Within r2SCAN, Ru$_{2}$O$_{2}$IBr$_{3}$ (P1) (lattice parameters set to Nb$_{2}$O$_{2}$IBr$_{3}$ values) is found to have a density of states within about 0.2 eV of the Fermi level of 0.495 states/eV per atom.
Within PET-OMat-S (machine-learned potential), MgIrGa (I4mm) ((001) plane strained biaxially by +1%) is found to have a lowest optical phonon at the zone centre (negative if imaginary) of 152.7 cm⁻¹.